{"compound": "ordered K0.5Na0.5BTeO5", "space_group": "Pna21", "method": "DD-r2SCANH with spin-orbit coupling", "calculated band gap E_g [eV]": 6.12}
{"compound": "carbon subsulfide", "space_group": "Cmce", "method": "r2SCAN+rVV10", "calculated band gap E_g [eV]": 1.93}
{"compound": "CsMgAlS3", "space_group": "C2221", "method": "HSE", "calculated band gap E_g [eV]": 4.39}
{"compound": "CdIn2GeP4", "space_group": "I-4", "method": "r2SCAN+rVV10", "calculated band gap E_g [eV]": 0.86}
{"compound": "Ba2CaSeO6", "space_group": "Fm-3m", "method": "HSE", "calculated band gap E_g [eV]": 4.48}
{"compound": "BiMn3(IO3)(SeO3)7", "space_group": "P1", "method": "HSE", "calculated band gap E_g [eV]": 1.91}
{"compound": "Ga(OH)2Cl", "space_group": "P21/c", "method": "HSE", "calculated band gap E_g [eV]": 5.62}
{"compound": "LiCa2IBr2ClF", "space_group": "P21/m", "method": "HSE", "calculated band gap E_g [eV]": 4.49}
{"compound": "CuAl2SCl5", "space_group": "Pmna", "method": "HSE", "calculated band gap E_g [eV]": 4.52}
{"compound": "FeNiAs", "space_group": "Pm", "method": "r²SCAN", "calculated band gap E_g [eV]": 0.00}
{"compound": "Cu2NiGe", "space_group": "Pmmn", "method": "HSE", "calculated band gap E_g [eV]": 0.00}
{"compound": "Sr2Mg3Se5", "space_group": "R-3m", "method": "r2SCAN+rVV10", "calculated band gap E_g [eV]": 2.67}
{"compound": "ordered Ba1.5Sr0.5C3", "space_group": "P1", "method": "HSE", "calculated band gap E_g [eV]": 1.01}
{"compound": "Tl2OsO5", "space_group": "P63/m", "method": "HSE", "calculated band gap E_g [eV]": 1.40}
{"compound": "Ta2S", "space_group": "P4/nmm", "method": "r2SCAN+rVV10", "calculated band gap E_g [eV]": 0.00}
{"compound": "MgZnGeSeBrCl3", "space_group": "P3m1", "method": "HSEsol", "calculated band gap E_g [eV]": 2.89}
{"compound": "KB4CN3", "space_group": "Pmm2", "method": "HSE", "calculated band gap E_g [eV]": 2.43}
{"compound": "BaLu2O4", "space_group": "Pnma", "method": "HSE", "calculated band gap E_g [eV]": 4.69}
{"compound": "Al4H6C3(BP4O16)(PO4)", "space_group": "P21", "method": "HSE", "calculated band gap E_g [eV]": 6.79}
{"compound": "Hf2N2Po", "space_group": "C2/c", "method": "HSEsol", "calculated band gap E_g [eV]": 1.35}
{"compound": "cadmium hydroxychloride", "space_group": "P63mc", "method": "G0W0 with spin-orbit coupling", "calculated band gap E_g [eV]": 4.92}
{"compound": "CsAsS3", "space_group": "Immm", "method": "HSE", "calculated band gap E_g [eV]": 2.39}
{"compound": "SrNb2Se4", "space_group": "Pbcm", "system": "start: r²SCAN", "method": "GW (G₀W₀@r2SCAN)", "calculated band gap E_g [eV]": 1.01}
{"compound": "Cu3Pt3Ru4Ir2O24", "space_group": "Cmmm", "method": "r²SCAN", "calculated band gap E_g [eV]": 0.00}